DFT results

1. CuAu-ordered Ga0.5In0.5P (P-4m2), +1.6% biaxial strain in the (001) plane: GFN1-xTB (tight binding) energy relative to the unstrained cell 3.550 meV/atom, mean in-plane stress, positive in tension 1.452 GPa
2. monoclinic Cd3In2O8Si (Cm): LDA volume 12.7 Å³/atom